Calculated properties

[r²SCAN shifted to the HSE06 gap] orthorhombic Li2SrCrN3 (Pbca, no. 61): refractive index at long wavelengths = 2.41, electronic permittivity = 5.79, refractive index at 589 nm = 2.60, birefringence at long wavelengths = 0.109, birefringence at 589 nm = 0.074, onset of direct absorption at 1 per μm = 2.44 eV
[r²SCAN shifted to the HSE06 gap] triclinic Zr2ON2 (P1, no. 1): refractive index at long wavelengths = 2.56, electronic permittivity = 6.56, refractive index at 589 nm = 2.69, birefringence at long wavelengths = 0.036, birefringence at 589 nm = 0.044, Abbe number = 16
[r²SCAN+rVV10 shifted to the HSE06 gap] triclinic C28H30N4O2S2 (P-1, no. 2): refractive index at long wavelengths = 2.02, electronic permittivity = 4.09, birefringence at long wavelengths = 0.697, birefringence at 589 nm = 1.984, onset of direct absorption at 1 per μm = 1.68 eV, calculated onset above band gap = 0.22 eV
[r²SCAN+rVV10 shifted to the HSE06 gap] triclinic C18H15NO2 (P-1, no. 2): refractive index at long wavelengths = 1.84, electronic permittivity = 3.40, refractive index at 589 nm = 1.91, birefringence at long wavelengths = 0.397, birefringence at 589 nm = 0.478, Abbe number = 15
[r²SCAN shifted to the HSE06 gap] tetragonal AlTiTaO6 (P42nm, no. 102): refractive index at long wavelengths = 2.18, electronic permittivity = 4.75, refractive index at 589 nm = 2.25, birefringence at long wavelengths = 0.136, birefringence at 589 nm = 0.145, Abbe number = 24
[r²SCAN shifted to the HSE06 gap] MgZn3Se4 (P-43m): refractive index at long wavelengths = 2.36, electronic permittivity = 5.58, refractive index at 589 nm = 2.51, onset of direct absorption at 1 per μm = 2.66 eV, calculated onset above band gap = 0.02 eV, onset of direct absorption at 10 per μm = 3.86 eV
[r²SCAN+rVV10 shifted to the HSE06 gap] rhombohedral K2TlIrBr6 (R-3, no. 148): refractive index at long wavelengths = 2.05, electronic permittivity = 4.22, refractive index at 589 nm = 2.17, birefringence at long wavelengths = 0.048, birefringence at 589 nm = 0.060, Abbe number = 9.3
[r²SCAN+rVV10 shifted to the HSE06 gap] tetragonal Rb2Na2SeS (P4mm, no. 99): refractive index at long wavelengths = 1.89, electronic permittivity = 3.59, refractive index at 589 nm = 1.97, birefringence at long wavelengths = 0.026, birefringence at 589 nm = 0.030, Abbe number = 15